First-principles data

With r2SCAN+U, we obtain for RuCo6Li13O20 [P1] a V/N of 8.1 A^3/atom.
With r2SCAN+rVV10, we obtain for AuCuTe4 [P2/c] a V/N of 26.7 A^3/atom.